Computed values

PBEsol gives the (100) facet of HfZrAu4 in C2/m (17.4 Å film) a surface energy per unit area of 1.8 J/m^2.
LDA predicts that the (010) facet of HfSnO4 in Pnc2 (9.8 Å film) (remark: doubtful: it includes the strain energy of another functional's geometry) has a surface energy per unit area of 2.2 J/m^2.
PBE predicts that the (001) facet of Ti3CN2 in Immm (9.0 Å film) (remark: doubtful: it includes the strain energy of another functional's geometry) has a surface energy per unit area of 2.6 J/m^2.
PBEsol predicts that the (010) surface of Ga2AlPAs2 in Imm2 (17.8 Å film) has a surface energy per unit area of 0.7 J/m^2.
MACE-MPA-0 (machine-learned potential) predicts that the (110) facet of tetrataenite (NiFe) (8.9 Å film) has a surface energy per unit area of 2.6 J/m^2.
rSCAN gives the (0001) facet of indium metal in P63/mmc (13.6 Å film) (remark: doubtful: it includes the strain energy of another functional's geometry) a surface energy per unit area of 0.4 J/m^2. Experimentally, In (phase not stated) has a mean surface energy of 0.674 J/m² (high temperature, printed temperature unit doubtful).
r2SCAN gives the (001) facet of cubic rubidium tetrahydridoborate in F-43m (7.0 Å film) (remark: doubtful: it includes the strain energy of another functional's geometry) a surface energy per unit area of 0.1 J/m^2.
PBE+D3(BJ) gives the (0001) facet of A-type lanthanum sesquioxide (12.4 Å film) (remark: doubtful: it includes the strain energy of another functional's geometry) a surface energy per unit area of 1.0 J/m^2.
PET-OMat-S (machine-learned potential) predicts that the (100) facet of orthorhombic copper diselenide (7.6 Å film) has a surface energy per unit area of 0.4 J/m^2.
PBE predicts that the (10-10) surface of MgCd2Se3 in P63mc (7.5 Å film) has a surface energy per unit area of 0.3 J/m^2.
PET-OMat-S (machine-learned potential) gives the (110) facet of Li2AgPd in Fm-3m (8.4 Å film) a surface energy per unit area of 0.7 J/m^2.
PBE+D3(BJ) predicts that the (11-20) facet of wurtzite cadmium(II) telluride in P63mc (9.2 Å film) (remark: doubtful: it includes the strain energy of another functional's geometry) has a surface energy per unit area of 0.3 J/m^2.
WC gives the (0001) facet of beta-trisilicon tetranitride (4.4 Å film) (remark: doubtful: it includes the strain energy of another functional's geometry) a surface energy per unit area of 3.1 J/m^2. When Si3N4 (phase not stated) is measured, the mean surface energy is 1.8 J/m² (powder, clean, not oxidised).
PBEsol gives the (10-10) surface of wurtzite ZnO in P63mc (8.4 Å film) a surface energy per unit area of 1.0 J/m^2.
MACE-MPA-0 (machine-learned potential) predicts that the (11-20) surface of MgHgSe2 in P3m1 (4.3 Å film) has a surface energy per unit area of 0.2 J/m^2.
PBEsol gives the (010) surface of Cd3HgTe4 in Cm (4.6 Å film) a surface energy per unit area of 0.2 J/m^2.
PBE+D3 predicts that the (100) surface of Al2PAs in P-4m2 (17.9 Å film) (remark: doubtful: it includes the strain energy of another functional's geometry) has a surface energy per unit area of 1.0 J/m^2.
r2SCAN gives the (010) surface of CrAs in Pnma (5.4 Å film) (remark: doubtful: it includes the strain energy of another functional's geometry) a surface energy per unit area of 1.3 J/m^2.
r²SCAN+rVV10 gives the (11-20) facet of NiTeSe in P3m1 (5.5 Å film) (remark: doubtful: it includes the strain energy of another functional's geometry) a surface energy per unit area of 0.9 J/m^2.
r2SCAN predicts that the (100) facet of SrPd2As2 in I4/mmm (6.5 Å film) has a surface energy per unit area of 0.9 J/m^2.
PBE predicts that the (001) facet of HfZr2N3 in I4/mmm (6.9 Å film) has a surface energy per unit area of 1.4 J/m^2.
r2SCAN predicts that the (100) facet of D0a Cu3Al (6.4 Å film) (remark: doubtful: it includes the strain energy of another functional's geometry) has a surface energy per unit area of 1.5 J/m^2.
AM05 gives the (11-20) facet of InGaAl2N4 in P3m1 (8.1 Å film) (remark: doubtful: it includes the strain energy of another functional's geometry) a surface energy per unit area of 1.7 J/m^2.
revPBE+D3(BJ) gives the (100) facet of β-InGaO3 (12.9 Å film) (remark: doubtful: it includes the strain energy of another functional's geometry) a surface energy per unit area of 0.7 J/m^2.